How well do first-principles methods describe zinc-blende ZnSe (F-43m)?

Melting point: calculated: r2SCAN 1604 K | expt.: 1790 K (cubic, single crystal); 1500 °C, or 1773 K (approximate)
C12: calculated: PBE0 50.4 GPa; r2SCAN 52.96 GPa; PBEsol+D3(BJ)+SOC 58.42 GPa; rVV10 46 GPa; PBEsol 53.51 GPa; revPBE+D3 54.6 GPa; HSE06 49.6 GPa; r²SCAN+D3 55.6 GPa; SCAN 53.2 GPa; r²SCAN0 54.5 GPa; r²SCAN+rVV10 55.8 GPa; revPBE 40.5 GPa; PBE 45.32 GPa; rev-vdW-DF2 48.5 GPa | expt.: 52.4 GPa (zinc blende); 48.81 GPa (cubic, single crystal, 298 K, constant E)